* Ta at the Σ7 (321)/[-111] symmetric tilt GB in bcc Mo, solute concentration at the boundary of 1 atom/0.93 nm²: r2SCAN (remark: not checked against measurements) free-surface segregation energy from a substitutional site in bulk Mo (negative if bound) (solute left where the cleavage finds it) 0.07 eV
* interfacial W in the Mo(110)/Ti-TiN(111) coincidence interface (Ti-terminated TiN), 1 solute per 0.98 nm², 14:13 surface unit cell match, twist angle 0.8°, TiN strain 0.2% and -2.7%: r2SCAN (remark: not checked against measurements; an idealized interface, with no sites tried inside the TiN) free-surface segregation energy from a substitutional site in bulk Mo (negative if bound) (solute on the Mo fracture surface) 0.01 eV